Calculated properties

DFT (PBEsol) gives CsRbK2CuAs2 [R3m] a magnetic moment of 0.13 μB per atom.